DFT results

When the F-terminated diamond(110)–TiN interface is calculated with r2SCAN, the interface energy is -3.24 J/m².
We ran r2SCAN with HSE06 band edges on TaV2 on Ge(110) (remark: this method failed its lab check) and found that its electron barrier is 0.75 eV and its hole barrier is -0.10 eV.
We ran r2SCAN+rVV10 on Ba4Ta2O9(0001) (P63/m) covered by PbSe(110) (Fm-3m) and found that its work of separation is 0.78 J/m², its shortest distance across is 2.31 Å and its interface dipole is 2.98 eV.
When Nb(110) (Im-3m) covered by BaF2(111) (Fm-3m) is calculated with r2SCAN+rVV10 (remark: this method missed its lab check), the electronic permittivity of the film along the normal is 2.30.